| crystal | space group | method | electronic density of states near the Fermi level (within about 0.2 eV) [states/eV per atom] |
|---|---|---|---|
| BaCu3O4 (barium copper oxide) | Cmmm, orthorhombic | WC | 0.375 |